DFT results

crystal, symmetry, case, functional, remark, result, measured
rock salt LiBr, Fm-3m, -, PBE0, -, ωTO(Γ) 146 cm-1, zone-centre TO phonon 170.9 cm⁻¹ (300 K)
rock salt TmTe, Fm-3m, 4f in valence, PBEsol+U, -, B0 41 GPa, "bulk modulus 38 GPa (single crystal, 300 K, from (c11+2c12)/3)"
MnBiO3, C2/c, -, optB88-vdW, -, spin moment of manganese 3.41 μ_B, "MnBiO3 (monoclinic perovskite, C2): ordered moment 3.2 μB (for Mn, 20 K, neutron powder diffraction)"
CdTmCsTe3, Cmcm, lattice parameters and atomic positions from r2SCAN+rVV10, CAM-B3LYP, 4f levels left out, calculated lowest direct bandgap 4.79 eV, band gap 2.01 eV (orthorhombic)